compound; space group; system; theory; remark; result; experiment
Cu3Ru; C2/m; on the lattice of CoCu3; PBE; -; "average DOS within approximately ±0.2 eV of the Fermi level 0.515 states/eV per atom; average vF 4.139 10⁵ m/s"; -
tetragonal C2Y; I4/mmm; +3% biaxial strain in the (100) plane; PBE; -; "average DOS within approximately ±0.2 eV of the Fermi level 0.282 states/eV per atom; average vF 8.546 10⁵ m/s; energy relative to the unstrained structure 21.99 meV per atom; mean biaxial stress (tension positive) 7.992 GPa"; -
ordered Hf0.5Zr0.5Se2; R-3m; at 6 GPa; r2SCAN; -; average DOS within approximately ±0.2 eV of the Fermi level 0.260 states/eV per atom; -
Ge7Pb; Pmm2; -; PBE+rVV10L; -; average DOS within approximately ±0.2 eV of the Fermi level 0.095 states/eV per atom; -
F3P3Pb2Ti2; Pmmm; -4.5% biaxial strain in the (001) plane; PBEsol; -; "average DOS within approximately ±0.2 eV of the Fermi level 0.329 states/eV per atom; energy relative to the unstrained structure 44.47 meV per atom; mean biaxial stress (tension positive) -9.391 GPa"; -
Hf2NiRuSi2; R-3m; -; PBEsol; doubtful; average DOS within approximately ±0.2 eV of the Fermi level 0.275 states/eV per atom; -
PW; P63mc; -; PBE; -; average DOS within approximately ±0.2 eV of the Fermi level 0.656 states/eV per atom; -
Au; Fm-3m; -; PBEsol; -; "average DOS within approximately ±0.2 eV of the Fermi level 0.284 states/eV per atom; average vF 13.38 10⁵ m/s; polycrystalline shear modulus in the Voigt-Reuss-Hill approximation 23.78 GPa; polycrystalline Young's modulus (Hill) 68.25 GPa; elastic stiffness c11 193.0 GPa; elastic stiffness c12 166.5 GPa"; shear modulus = 29 GPa, Young's modulus = 78 GPa (293 K), C11 = 190 GPa, C12 = 164.5 GPa (single crystal)